DFT results

## hydroxylated (101) face of α-cristobalite SiO2 with 4.9 OH nm⁻² present as single silanols, band of the bend of CH bonded to two C and Ru (mixed with the C-C stretch of CH bonded to two C and Ru; the 3rd highest in wavenumber of 5 such; 2 modes per cell) at the reacting site before the step O-Ru(C5H5)* + H2O + H2O → O-Ru(OH)* + CpH + H2O (earlier: RuCp2 binds at O-H and loses Cp as CpH), 1.6 nm² per periodic cell
r2SCAN+rVV10 results
remark: such values missed their lab check in r2SCAN+rVV10
harmonic wavenumber (intensity-weighted mean): 1055 cm-1